First-principles data

formula, case, functional, remark, "log₁₀ of the net reaction rate per surface site (s⁻¹) at 150 °C, side reactions ignored", "log₁₀ of the net reaction rate per surface site (s⁻¹) at 250 °C, side reactions ignored", "log₁₀ of the net reaction rate per surface site (s⁻¹) at 350 °C, side reactions ignored", "log₁₀ of the net reaction rate per surface site (s⁻¹) at 450 °C, side reactions ignored"
OH-terminated amorphous SiO2 (4.1 OH nm⁻²), "reaction MeSO3H → O3SMe* + H* (by O-H scission, opening one of the surface's Si-O bonds; MeSO3H = methanesulfonic acid), surface cell area 1.45 nm², p = 10 Pa", transition-state theory on HSE06-D3(BJ)//r²SCAN+rVV10, "r2SCAN+rVV10 missed its lab check on sticking probabilities; a lower path may exist; one patch of a glass that a learned potential made; the product can fall back, so it assumes a further step that takes 1 s; the slab has a lower form; with estimated vibrations", -4.7, -4.6, -6.4, -7.8